When an O atom (neighbours Zn at 2.02 Å (which has 5 O), Zn at 2.06 Å (4 O), In at 2.17 Å (5 O), In at 2.22 Å (6 O)) in low-density non-crystalline InGaZnO₄ (mass density 5.53 g/cm³) (undefected host, quenched structure no. 6, broadening width 1 eV, energies corrected to reproduce the experimental peak in ZnO) is calculated with r2SCAN with a full core hole (remark: not checked against measurements; a learned potential made the glass), the X-ray absorption cross-section σ at O K-edge peak 1 of 3 is 1.25 Mb, the O K-edge XANES peak height (absolute cross section, 2nd of 3 peaks) is 0.77 Mb and the σ_peak (O K-edge XAS, peak 3 of 3) is 0.46 Mb.